According to MACE-MPA-0 (machine-learned potential), the point defect C<sub>N</sub> (site 6 of 7) in TiZr<sub>5</sub>HfN<sub>7</sub> (space group Cm) (1 in every 21 substituted) has a substitution energy of 1.27 eV.

At the r²SCAN level, the point defect Sn<sub>Al</sub> in AlIn<sub>6</sub>N<sub>7</sub> (space group R3m) (1 in every 4 substituted) (remark: doubtful) shows a substitution energy of 2.61 eV.

According to MACE-MPA-0 (machine-learned potential), K substituting for Ba in BaTeSe2 (space group P4mm) (1 in 8) has a substitution energy of 1.85 eV.

At the r2SCAN+rVV10 level, the point defect Si<sub>As</sub> in BaSbAs (space group P3m1) (1 in every 9 substituted) shows a substitution energy of 0.98 eV.

According to rev-vdW-DF2, the point defect P(Se) in W2SSeTe2 (space group P3m1, No. 156) (sublattice concentration 1/4) has a substitution energy of 0.99 eV.

According to PET-OMat-S (machine-learned potential), the point defect Se<sub>As</sub> in AlIn<sub>4</sub>P<sub>3</sub>As<sub>2</sub> (space group Cm) (1 in every 6 substituted) has a substitution energy of -0.43 eV.

At the PET-OMat-S+D3(BJ) (machine-learned potential) level, the point defect Ca<sub>K</sub> in NbKRb<sub>2</sub>O<sub>4</sub> (space group I-42m) (1 in every 4 substituted) shows a substitution energy of -0.81 eV.

According to HSE, Sn substituting for P in Ag5PO4Se (space group P4/nmm) (1 in 4) (remark: doubtful: it includes the strain energy of another functional's geometry) has a substitution energy of 6.68 eV.

According to vdW-DF, vanadium substituting for scandium (13-fold site) in Sc<sub>5</sub>P<sub>4</sub>O (space group I4) (1 in every 15 substituted) (remark: doubtful: it includes the strain energy of another functional's geometry) has a substitution energy of 2.35 eV.

At the PET-OMAD-S (machine-learned potential) level, the point defect Se<sub>N</sub> (next to 2 Hf, 2 Nb and 2 Ti) in NbTi<sub>2</sub>HfN<sub>4</sub> (space group Cmmm) (1 in every 16 substituted) shows a substitution energy of 4.62 eV.

At the HSE level, the point defect Pd<sub>Na</sub> in Pb<sub>2</sub>AlNaO<sub>6</sub> (space group R3) (1 in every 4 substituted) (remark: doubtful: it includes the strain energy of another functional's geometry) shows a substitution energy of 3.16 eV.

According to DFT-LDA, Ag substituting for Zn (6-fold site) in Zn2TiO4 (space group P4322) (1 in 8) (remark: doubtful: it includes the strain energy of another functional's geometry) has a substitution energy of 3.87 eV.

At the GGA-PBEsol level, the point defect Hg<sub>Au</sub> in AuPt<sub>3</sub>Hf<sub>4</sub> (space group Pm) (1 in every 4 substituted) shows a substitution energy of 1.00 eV.

At the GGA-PBEsol level, the point defect Mn<sub>Mo</sub> in A15 SnMo<sub>3</sub> (1 in every 24 substituted) shows a substitution energy of 0.57 eV.

According to PET-MAD-S 1.6 (machine-learned potential), the point defect Al<sub>Sn</sub> (9-fold site) in Sn<sub>4</sub>La<sub>10</sub>O<sub>3</sub> (space group I4/mmm) (1 in every 8 substituted) has a substitution energy of 1.51 eV.

At the HSE level, the point defect Pt<sub>Ni</sub> in WNiCa<sub>2</sub>O<sub>6</sub> (space group P2<sub>1</sub>/c) (1 in every 4 substituted) shows a substitution energy of 4.26 eV.

According to GGA-PBEsol, the point defect Co<sub>Ni</sub> in NiPt<sub>3</sub> (space group Pmmm) (1 in every 8 substituted) has a substitution energy of -0.02 eV.

According to rVV10, the point defect Sb<sub>Ta</sub> in TaS<sub>2</sub> (space group R-3m) (1 in every 8 substituted) has a substitution energy of 3.28 eV.

According to PET-OMAD-S (machine-learned potential), Pb substituting for Ag in Ag2SiTe3 (space group Cm) (1 in 12) has a substitution energy of 0.18 eV.

At the r2SCAN+rVV10 level, the point defect Sn<sub>Nb</sub> in NbCsCl<sub>6</sub> (space group R-3m) (1 in every 4 substituted) shows a substitution energy of 4.10 eV.

According to r²SCAN, the point defect Sb<sub>Zn</sub> (next to 2 S and 2 Se) in Zn<sub>3</sub>Cd<sub>2</sub>S<sub>2</sub>Se<sub>3</sub> (space group Imm2) (1 in every 9 substituted) has a substitution energy of 3.34 eV.

At the SevenNet-0 (machine-learned potential) level, the point defect Si<sub>Ge</sub> (site 1 of 2) in ordered La<sub>4</sub>Ge<sub>2.5</sub>Sn<sub>0.5</sub> (space group I-4) (1 in every 10 substituted) shows a substitution energy of 0.42 eV.

At the r2SCAN+D3(BJ) level, Lu substituting for Ti in 1T-TiS2 (space group P-3m1) (1 in 9) shows a substitution energy of -0.17 eV.

According to SevenNet-l3i5+D3(BJ) (machine-learned potential), the point defect Si<sub>P</sub> (site 2 of 3) in Ga<sub>4</sub>NP<sub>3</sub> (space group R3m) (1 in every 12 substituted) has a substitution energy of 1.44 eV.

At the HSE level, the point defect Ge<sub>As</sub> (site 1 of 2) in ordered AlP<sub>0.5</sub>As<sub>0.5</sub> (space group C222) (1 in every 12 substituted) (remark: doubtful: it includes the strain energy of another functional's geometry) shows a substitution energy of 2.72 eV.

According to r²SCAN, Bi substituting for Ge in Zn2GeSiN4 (space group I-4) (1 in 4) has a substitution energy of 4.63 eV.

At the rVV10 level, the point defect As<sub>C</sub> in H<sub>3</sub>Sn<sub>2</sub>PCO<sub>3</sub>Cl<sub>2</sub> (space group P-1) (1 in every 4 substituted) shows a substitution energy of 3.45 eV.

At the GGA-PBEsol level, Pt substituting for Mo (site 2 of 2) in MoN (space group P63/mmc) (1 in 16) shows a substitution energy of 4.54 eV.

At the GGA-PBEsol level, the point defect Si<sub>Al</sub> in L21 AlCo<sub>2</sub>Ti (1 in every 8 substituted) shows a substitution energy of -0.44 eV.

According to GAM, the point defect Ge<sub>C</sub> in TlBC<sub>4</sub>N<sub>4</sub> (space group C2/c) (1 in every 16 substituted) (remark: doubtful: it includes the strain energy of another functional's geometry) has a substitution energy of 2.41 eV.

At the r2SCAN+rVV10 level, the point defect Cu<sub>Ni</sub> in AlNi<sub>2</sub>V (space group Fm-3m) (1 in every 16 substituted) shows a substitution energy of 0.59 eV.

According to vdW-DF-cx, the point defect Pb<sub>Ti</sub> in ilmenite-type TiZnO<sub>3</sub> (space group R-3) (1 in every 8 substituted) (remark: doubtful: it includes the strain energy of another functional's geometry) has a substitution energy of 8.06 eV.